{"formula": "SiGe", "sg": "Pmma", "xc": "PBEsol", "formation energy [eV per atom]": 0.02}
{"formula": "HgNiAsBr", "sg": "P3m1", "xc": "LDA", "formation energy [eV per atom]": -0.19}
{"formula": "CdHgZnSe3", "sg": "C222", "xc": "PET-OMat-S (machine-learned potential)", "formation energy [eV per atom]": -0.49}
{"formula": "Tl2CsScF6", "sg": "I4/m", "xc": "PBEsol", "formation energy [eV per atom]": -2.82}
{"formula": "Si2GeC", "sg": "P-4m2", "xc": "PBE", "formation energy [eV per atom]": 0.32}
{"formula": "AlFeHo", "sg": "Amm2", "xc": "PBE", "formation energy [eV per atom]": -0.31}
{"formula": "TiNb5N6", "sg": "P-6m2", "xc": "optB88-vdW", "remark": "doubtful: it includes the strain energy of another functional's geometry", "formation energy [eV per atom]": -1.41}
{"formula": "SnPbPt10Si2", "sg": "Pmmm", "xc": "PBE", "remark": "doubtful: it includes the strain energy of another functional's geometry", "formation energy [eV per atom]": -0.36}
{"formula": "PtTiSi2", "sg": "Pmma", "xc": "PBE", "formation energy [eV per atom]": -0.59}
{"formula": "Al2SbP", "sg": "R-3m", "xc": "PBE", "formation energy [eV per atom]": -0.14}
{"formula": "Ga3ScO6", "sg": "Cm", "xc": "MACE-MPA-0+D3(BJ) (machine-learned potential)", "formation energy [eV per atom]": -2.43}
{"formula": "SnRbCsClI5", "sg": "Imm2", "xc": "RPBE", "remark": "doubtful: it includes the strain energy of another functional's geometry", "formation energy [eV per atom]": -0.99}
{"formula": "A15 Zr3Sn", "sg": "Pm-3n", "xc": "MACE-MPA-0 (machine-learned potential)", "formation energy [eV per atom]": -0.39}
{"formula": "Zn2CdTe3", "sg": "C222", "xc": "PBEsol", "formation energy [eV per atom]": -0.28}
{"formula": "Ni2Co2Fe", "sg": "I4/mmm", "xc": "MACE-MPA-0 (machine-learned potential)", "formation energy [eV per atom]": 0.01}
{"formula": "HgPBr", "sg": "Cm", "xc": "PBE+D3", "remark": "doubtful: it includes the strain energy of another functional's geometry", "formation energy [eV per atom]": -0.09}
{"formula": "TiWSi4", "sg": "Cmmm", "xc": "r²SCAN+rVV10", "remark": "doubtful: it includes the strain energy of another functional's geometry", "formation energy [eV per atom]": -0.37}
{"formula": "AlGa5N6", "sg": "P3m1", "xc": "r²SCAN+rVV10", "remark": "doubtful: it includes the strain energy of another functional's geometry", "formation energy [eV per atom]": -0.90}
{"formula": "ZnMgO2", "sg": "P4/mmm", "xc": "vdW-DF-cx", "formation energy [eV per atom]": -2.25}
{"formula": "HfZrSe4", "sg": "R-3m", "xc": "PBE", "remark": "doubtful: it includes the strain energy of another functional's geometry", "formation energy [eV per atom]": -1.01}
{"formula": "Al5InN6", "sg": "P3m1", "xc": "LDA", "remark": "doubtful: it includes the strain energy of another functional's geometry", "formation energy [eV per atom]": -1.59}
{"formula": "Ge2Sb2Te5", "sg": "P-1", "case": "P-1 order with 50% unlike pairs", "xc": "PBEsol", "formation energy [eV per atom]": -0.07, "experiment": "Ge2Sb2Te5 (layered tetradymite-like, P-3m1): formation enthalpy -96.16 kJ/mol (298 K, silver-saturated, extrapolated from 455-505 K, EMF of galvanic cells)"}
{"formula": "HgZnPbTe3", "sg": "Imm2", "xc": "PET-OMat-S (machine-learned potential)", "formation energy [eV per atom]": -0.25}
{"formula": "VTaN2", "sg": "Pmm2", "xc": "SCAN", "formation energy [eV per atom]": -1.28}
{"formula": "A15 V3Ge", "sg": "Pm-3n", "xc": "LDA", "formation energy [eV per atom]": -0.39, "experiment": "formation enthalpy -141.2 kJ/mol (cubic, 298 K)"}
{"formula": "Pt2Co3Si10", "sg": "C2/m", "xc": "r2SCAN", "formation energy [eV per atom]": -0.43}
{"formula": "Al3As2Sb", "sg": "I-4m2", "xc": "PW91", "formation energy [eV per atom]": -0.40}
{"formula": "GaIn2As3", "sg": "C222_1", "xc": "MACE-MPA-0 (machine-learned potential)", "formation energy [eV per atom]": -0.27}
{"formula": "NiCo", "sg": "R-3m", "xc": "LDA", "remark": "doubtful: it includes the strain energy of another functional's geometry", "formation energy [eV per atom]": 0.01}
{"formula": "Al5GaN6", "sg": "P31m", "xc": "PBEsol+D3", "remark": "doubtful: it includes the strain energy of another functional's geometry", "formation energy [eV per atom]": -1.55}
{"formula": "ZnCd2Se3", "sg": "I-4m2", "xc": "PBEsol", "formation energy [eV per atom]": -0.58}
{"formula": "MoNi", "sg": "P-6m2", "xc": "LDA", "formation energy [eV per atom]": 0.13}